DFT results

monoclinic Ba2Co2O5 (space group P2_1/c) by r2SCAN+U => average volume per atom 15.8 Å³ per atom
tetragonal CaB2C2 (space group I4/mcm) by diffusion Monte Carlo on cohesion (with LDA's fixed nodes, against r2SCAN) => change in cohesive energy on going from DFT to diffusion QMC -0.14 eV/atom
rhombohedral SbAsTe2Se (space group R3m) by r2SCAN+D4 => average volume per atom 29.0 Å³ per atom
Rb6La2I7Br5 (space group P1) by hybrid DFT (HSE06) => computed direct gap Eg^dir 4.46 eV
hexagonal MgAl2P2 (space group P6_3/mmc) by hybrid DFT (HSE06) => computed bandgap 0.26 eV
monoclinic BiMnTeO6 (space group C2/c) by r2SCAN+U => average volume per atom 13.0 Å³ per atom
tetragonal CsAgSe (space group P4/nmm) by hybrid DFT (HSE06) => computed direct gap Eg^dir 1.67 eV
monoclinic CuNi2O3 (space group C2/m) by hybrid DFT (HSE06) => average volume per atom 9.4 Å³ per atom
monoclinic Na2CdS2 (space group P2_1/c) by DFT (r2SCAN) => theoretical density 3.16 g/cm^3, energy relative to competing phases 22 meV/atom, cohesive energy of the solid 2.92 eV/atom
monoclinic Sm4Mg14Ni3Cd3 (space group Pm) by a learned potential, on a structure that the potential relaxed and DFT didn't => volume after relaxation with a machine-learning interatomic potential instead of DFT 22.22 Å³ per atom, ΔEf with both energy and relaxation from an ML potential instead of DFT -0.151 eV/atom, ML-potential decomposition energy (negative if stable, structure relaxed by the potential and not by DFT) 31 meV/atom
orthorhombic MgHf2O5 (space group Imm2) by hybrid DFT (HSE06) => computed bandgap 5.40 eV
tetragonal BaMnAsH (space group P4/nmm), transition: Néel by PBE linear response => Weiss temperature from linear-response exchange parameters -2666 K, spin-wave bandwidth (linear response) 144 meV, magnon velocity vm calculated by the linear-response method 39.3 km/s